Q: What does rev-vdW-DF2 give for the reaction Hf(N(CH3)2)2(NH3)(Cp)* → Hf(N(CH3)2)(NH3)(Cp)* + N(CH3)2* on Hf/N-terminated HfN(100) (remark: the barrier may be too low, as DFT didn't follow the whole path)?
A: The length of the breaking Hf-N bond in the transition state is 3.37 Å, the imaginary frequency of the transition state (magnitude, rigid slab) is 49 cm^-1, the Bader charge on the adsorbate in the transition state (net) is -0.78 e and the zero-point energy correction to the forward activation energy is -0.04 eV.